## GaNTi₂ MAX phase
isotropic Eliashberg theory in PBEsol results
T_c (isotropic Migdal–Eliashberg): 0.0 K

## CaPdH2 (P4/mmm)
isotropic Eliashberg theory in r²SCAN results
T_c (isotropic Migdal–Eliashberg): 0.6 K

## LuScS2 (P63/mmc)
isotropic Eliashberg theory in PBEsol results
T_c (isotropic Migdal–Eliashberg): 0.0 K

## hexagonal NbPbS₂ (P6₃/mmc, no. 194)
isotropic Eliashberg theory in PBEsol results
T_c (isotropic Migdal–Eliashberg): 0.0 K

## LiCaAl2 (R-3m)
isotropic Eliashberg theory in PBEsol results
T_c (isotropic Migdal–Eliashberg): 0.3 K

## rhombohedral MoSc₂Tc₇Zr₂ (R3m, no. 160)
isotropic Eliashberg theory in PBEsol results
T_c (isotropic Migdal–Eliashberg): 12.8 K

## tetragonal InSc₂Tc (P4/mmm, no. 123)
isotropic Eliashberg theory in PBEsol results
T_c (isotropic Migdal–Eliashberg): 3.6 K

## cubic Al₂LiRu (Fm3̄m, no. 225)
isotropic Eliashberg theory in PBEsol results
T_c (isotropic Migdal–Eliashberg): 0.2 K